When spinel magnesium orthogermanate is calculated with G0W0 from r2SCAN, the calculated minimum direct gap minus fundamental gap from G0W0, excluding exciton binding is 0.00 eV.